First-principles data

Formula  Symmetry  Case  observed  Method  Remark  Result
AcSeCl  F-43m  -  -  DFT (r2SCAN)  -  static permittivity 12.1
Sc2Mn2CoNi3  Fmmm, No. 69  -  -  hybrid DFT (HSE06)  -  lowest optical phonon at the zone centre (negative if imaginary) 102.5 cm⁻¹
ordered Zr0.5Ti0.5PtSi  P-4m2, No. 115  -4.5% (001) biaxial strain, out-of-plane dimension fixed  -  DFT (PBEsol)  without LO-TO splitting  top optical phonon 387 cm-1
KLiMg3O4  Cm, No. 8  -  -  SevenNet-0+D3(BJ) (machine-learned potential)  -  shear modulus (Hill average) 38.28 GPa; Young's modulus (Hill average) 96.08 GPa; Poisson's ratio (Hill average) 0.255; longitudinal speed of sound in a polycrystal 6.509 km/s; transverse speed of sound in a polycrystal 3.733 km/s; elastic Debye temperature 535.0 K
ordered Ge1.5Si1.5C  Pmm2, No. 25  -  -  rSCAN  -  volume 15.9 Å³/atom
MnRuPdAl  F-43m, No. 216  in the unit cell of MnRuNiAl  -  r2SCAN+SOC  -  density of states within about 0.2 eV of the Fermi level 0.395 states/eV per atom; largest spin moment on one atom 3.558 μB; largest orbital moment on one atom, in size 0.024 μB
Sc2SbAsO6  R3m  -  -  DFT (r2SCAN)  -  lowest optical phonon at the zone centre (negative if imaginary) 75.98 cm⁻¹; mean electronic relative permittivity 4.036; long-wavelength refractive index (mean over directions) 2.009; birefringence (extraordinary less ordinary index) -0.117
Pd7Sb  Fm-3m, No. 225  -  -  hybrid DFT (HSE06)  -  energy of formation -0.36 eV/atom
ZrAgAl  P-6m2, No. 187  uniaxial [0001] strain of +1.5%  -  DFT (PBEsol)  -  density of states within about 0.2 eV of the Fermi level 0.674 states/eV per atom; mean Fermi velocity 3.685 10⁵ m/s; energy relative to the unstrained cell 0.661 meV/atom; uniaxial stress, positive in tension 1.252 GPa
Al3PSb2  P3m1, No. 156  uniaxial [0001] strain of -1.6%  -  DFT (r2SCAN)  -  lowest optical phonon at the zone centre (negative if imaginary) 38.56 cm⁻¹; mean lattice thermal conductivity at 300 K 24.25 W/(m K); lattice thermal conductivity across the c axis at 300 K 27.77 W/(m K); mean lattice thermal conductivity at 300 K with a single isotope of each element 24.69 W/(m K)
LiRh2Ge  Fm-3m, No. 225  -  -  AM05  -  density of states within about 0.2 eV of the Fermi level 0.253 states/eV per atom; mean Fermi velocity 8.486 10⁵ m/s
ZrTaC  P21/m  -  -  SevenNet-0 (machine-learned potential)  without LO-TO splitting  top optical phonon 668 cm-1
Tl2CdF4  I4/mmm, No. 139  -  -  HSEsol  -  calculated smallest direct gap 4.730 eV; hole mass (harmonic mean over directions) 1.664 m_e
Ba2Cu2In  Immm, No. 71  -  -  DFT (PBEsol)  -  longitudinal speed of sound in a polycrystal 3.004 km/s; transverse speed of sound in a polycrystal 1.564 km/s; elastic Debye temperature 174.4 K
RbInC2O6  R-3, No. 148  -  -  hybrid DFT (HSE06)  doubtful  mean electron mass 0.83 m_e
RbNa2Sc3S6  Cm, No. 8  -  -  DFT (PBEsol)  -  volume 21.5 Å³/atom
Ba2SH2  P-3m1, No. 164  at p = 3 GPa  -  DFT (r2SCAN)  without LO-TO splitting  top optical phonon 815 cm-1
K2CsSbO4  I-4, No. 82  -  -  DFT (r2SCAN)  -  energy of formation -1.65 eV/atom
orthorhombic PtSi  -  (100) in-plane biaxial strain of +1.5%  unstrained PtSi (B31, Pnma): band gap = 0 eV (a metal, no gap)  hybrid DFT (HSE06)  -  calculated band gap 0.00 eV
SrSnP  P4/nmm, No. 129  -  -  PET-OMAD-S (machine-learned potential)  -  volume 27.7 Å³/atom
Ti4Nb3MoN4  I4mm, No. 107  -  -  DFT (r2SCAN)  -  density of states within about 0.4 eV of the Fermi level 0.519 states/eV per atom; highest zone-centre vibration of the computed cell 659.6 cm⁻¹
Sc4RhPd3  P4/mmm, No. 123  -  -  DFT (r2SCAN)  doubtful  density of states within about 0.2 eV of the Fermi level 0.533 states/eV per atom
HfTiTaSn  P4mm  -  -  hybrid DFT (HSE06)  -  energy of formation -0.25 eV/atom
Sr2SnO2SeS  Cm, No. 8  (100) in-plane biaxial strain of -1%  -  PET-OMAD-S (machine-learned potential)  -  energy relative to the unstrained cell 1.374 meV/atom; mean in-plane stress, positive in tension -1.123 GPa
alpha-VIr  Cmmm  -0.5% uniaxial strain along [100]  -  DFT (PBEsol)  -  mean Fermi velocity 2.790 10⁵ m/s; energy relative to the unstrained cell 0.240 meV/atom; uniaxial stress, positive in tension -1.399 GPa
AcLu3O6  Cm, No. 8  -  -  DFT (PBEsol)  -  static permittivity 20.9
ordered Rb0.5K0.5O  C2/c, No. 15  -  -  MACE-MPA-0 (machine-learned potential)  -  shear modulus (Hill average) 10.92 GPa; Young's modulus (Hill average) 29.08 GPa; highest zone-centre vibration of the computed cell 789.6 cm⁻¹; Poisson's ratio (Hill average) 0.332; longitudinal speed of sound in a polycrystal 3.818 km/s; transverse speed of sound in a polycrystal 1.915 km/s
Fe2Ga2Ge  P-3m1  -  -  AM05  not the ground state  net moment 0.49 μB/atom
CsSnSb  P3m1, No. 156  -  -  DFT (PBEsol)  doubtful  static permittivity 17.3
InAgSSe  R-3m  -  -  DFT (r2SCAN)  without LO-TO splitting  top optical phonon 268 cm-1
MgTi2Pd3  P4/mmm, No. 123  -  -  EAM (force field)  doubtful: it relaxed to a cell whose proportions differ from the given one's by over 8%  bulk modulus 108 GPa
Sc2Se  I4/mmm  -  -  DFT (PBEsol)  -  calculated band gap 0.00 eV